Crystal & System & Functional & Remark & (+4/+3) charge transition level above the VBM of orthorhombic Hf$_{0.5}$Zr$_{0.5}$O$_2$ [eV] & (+3/+2) charge transition level above the VBM of orthorhombic Hf$_{0.5}$Zr$_{0.5}$O$_2$ [eV] \\
\hline
O vacancy with added 2 H near the interface of orthorhombic Hf0.5Zr0.5O2(100) on amorphous SiO2 & in orthorhombic Hf$_{0.5}$Zr$_{0.5}$O$_2$, 0.7 Å from interface 1 & r²SCAN & one site in one model; a metastable level in HSE06; the passivant doesn't stay bonded at the defect; its depth differs with its charge; the same calculation in HSE06 missed its lab check & 2.92 & 0.78 \\